Computed values

monoclinic CeHo3S6 [P21/m, no. 11]; r2SCAN; net moment μ_net not counting the holmium 4f electrons 1 μB per formula unit; magnetization excluding the Ho 4f moments 0.050 T
K4CeHo3O8 [R-3m]; r2SCAN+U; net moment μ_net not counting the holmium 4f electrons 1 μB per formula unit; magnetization excluding the Ho 4f moments 0.045 T
Rb3Ce2HoS6 [C2/m]; r2SCAN+rVV10; net moment μ_net not counting the holmium 4f electrons 2 μB per formula unit; magnetization excluding the Ho 4f moments 0.068 T
monoclinic K3Ce2HoS6 [C2/m, no. 12]; r2SCAN+rVV10; net moment μ_net not counting the holmium 4f electrons 0.00 μB per formula unit